{"compound": "Mo5B2Si", "space_group": "I4/mcm", "system": "+2.4% biaxial strain in the (001) plane, other dimensions held", "method": "r2SCAN", "electronic density of states near the Fermi level (within about 0.4 eV) [states/eV per atom]": 0.624, "energy difference ΔE with respect to the unstrained lattice [meV per atom]": 29.04, "⟨σ_∥⟩ (tension positive) [GPa]": 14.36}
{"compound": "filled skutterudite LaOs4Sb12", "method": "PBE", "electronic density of states near the Fermi level (within about 0.4 eV) [states/eV per atom]": 0.323}
{"compound": "C7Hf2Nb2Ta3", "space_group": "I4mm", "system": "under biaxial strain of +2% in the (001) plane, other dimensions fixed", "method": "PBEsol", "electronic density of states near the Fermi level (within about 0.4 eV) [states/eV per atom]": 0.314, "energy difference ΔE with respect to the unstrained lattice [meV per atom]": 21.24, "⟨σ_∥⟩ (tension positive) [GPa]": 14.34}
{"compound": "NbMo3S8", "space_group": "Pmm2", "system": "+2.4% biaxial strain in the (010) plane", "method": "r2SCAN+rVV10", "electronic density of states near the Fermi level (within about 0.4 eV) [states/eV per atom]": 0.214}
{"compound": "Pb3Y5", "space_group": "P6_3/mcm", "system": "+3% (10-10) biaxial strain", "method": "SCAN", "electronic density of states near the Fermi level (within about 0.4 eV) [states/eV per atom]": 0.607}
{"compound": "As2CuI2Ir", "space_group": "P2_1/c", "method": "LDA", "electronic density of states near the Fermi level (within about 0.4 eV) [states/eV per atom]": 0.493}
{"compound": "ZrTi2N3", "space_group": "C2/m", "system": "-1.2% biaxial strain in the (010) plane", "method": "LDA", "electronic density of states near the Fermi level (within about 0.4 eV) [states/eV per atom]": 0.384}
{"compound": "Ge7Ni7PtSi", "space_group": "Cm", "system": "+0.8% (001) biaxial strain", "method": "PBEsol", "electronic density of states near the Fermi level (within about 0.4 eV) [states/eV per atom]": 0.316, "energy difference ΔE with respect to the unstrained lattice [meV per atom]": 1.134, "⟨σ_∥⟩ (tension positive) [GPa]": 1.479}